First-principles data

| crystal | symmetry | case | theory | remark | result |
|---|---|---|---|---|---|
| D022 VPd3 | I4/mmm | Ti substituting for V, 1 in 8 | PBEsol | doubtful | density of states within about 0.4 eV of the Fermi level 0.836 states/eV per atom; spin polarisation near the Fermi level 4.76 %; net spin moment of the cell 0.371 μB; largest spin moment on one atom 0.821 μB |
| zinc-blende Si₀.₅Ge₀.₅ | - | zinc incorporated on the silicon sublattice (Zn_{Si}), substituted fraction x = 1/27 | SOGGA | doubtful: the moment doesn't fit the electron count, so bands are partly filled on this k-mesh | net spin moment of the cell 0.749 μB; largest spin moment on one atom 0.053 μB |
| filled β-Mn-type Mo₃Ni₂N | - | neutral molybdenum vacancy defect (Vac_{Mo}), cell size N_atoms = 24 | HSE06 | - | density of states within about 0.4 eV of the Fermi level 0.524 states/eV per atom |
| stannite Cu₂ZnGeTe₄ | - | arsenic incorporated on the zinc sublattice (As_{Zn}), substituted fraction x = 1/4 | SCAN+rVV10 | doubtful: it includes the strain energy of another functional's geometry | substitution energy 1.99 eV |
| La5Pd5Zn2 | C2/m | neutral Zn vacancy, 36-atom cell, from the pure elements | PBEsol | - | formation energy 0.78 eV |
| NbCoAl5 | P4/mmm | Ir substituting for Co, 1 in 4 | MS-B86bl | - | substitution energy -0.83 eV |
| Ba₂CaTeO₆ | - | (110) thin film, ca. 12 Å thick, outermost oxygen exchanged for sulfur | r²SCAN | - | electron affinity 3.61 eV |
| indium orthovanadate-V | - | iron incorporated on the indium sublattice (Fe_{In}), substituted fraction x = 1/4 | TM | doubtful: it includes the strain energy of another functional's geometry | substitution energy 1.37 eV |
| Sc7TaAg4Zn4 | I4/mmm | middle pair | r²SCAN | - | density of states within about 0.4 eV of the Fermi level 0.771 states/eV per atom; interaction energy of the pair (negative for attraction) -0.234 eV |
| V₂AgO₆(1 0 0) | P-1, #2 | 6.9 Å slab | PBEsol | - | surface energy 0.32 J/m2 |
| HfSn₂S₂Se₄ | P3m1, #156 | nitrogen incorporated on the sulfur sublattice (N_{S}) (next to 3 Hf), substituted fraction x = 1/8 | rVV10 | doubtful: the moment doesn't fit the electron count, so bands are partly filled on this k-mesh | net spin moment of the cell 0.556 μB; largest spin moment on one atom 0.139 μB |
| D019 Fe3Ga | P63/mmc | Ag substituting for Fe, 16.7% Ag | HSE06 | - | density of states within about 0.4 eV of the Fermi level 0.336 states/eV per atom; spin polarisation near the Fermi level -29.84 %; net spin moment of the cell 13.73 μB; largest spin moment on one atom 2.998 μB |